When a surface Cu atom (bonded to 7 Cu, and to Cl of the adsorbate; 0.1 Å above the adsorbate-free surface's top heavy atom; one of 4 alike) beside the adsorbed product of the step MoCl5 → MoCl4* + Cl* on clean (110) surface of copper (adsorbed at an areal density of 0.93/nm²) is calculated with r2SCAN+rVV10 (remark: the product may have lower forms), the shortest Cu–Cu bond is 2.48 angstrom, the d$_{max}$(Cu–Cu) is 2.55 angstrom and the length of the Cu-Cl bond to the adsorbed species is 2.45 angstrom.